First-principles data

1. GaN (wurtzite), Sc content 41.7% of all cation sites, adjacent basal planes filled in turn by Sc, stress-free, Ga28Sc20N48 cell, single domain: HSE06 (remark: the same calculation in r2SCAN+rVV10 missed its lab check) piezoelectric coefficient d33 6.4 pm/V, piezoelectric coefficient d31 -2.7 pm/V, piezoelectric coefficient d15 -4.7 pm/V, thin-film piezoelectric coefficient d33,f along c, substrate-clamped 4.03 pm/V